Within DFT (PBEsol), Pt$_{3}$Pd$_{3}$Cr$_{2}$ (No. 69) (remark: doubtful: a label or description may not fit the structure that was computed) is found to have a MAE (positive for easy axis) of 0.612 meV atom⁻¹, a K$_{MCA}$ (> 0 for an easy axis) of 6.904 MJ/m³ and an orbital part of the moment on the most strongly magnetic element of 0.099 μ_B.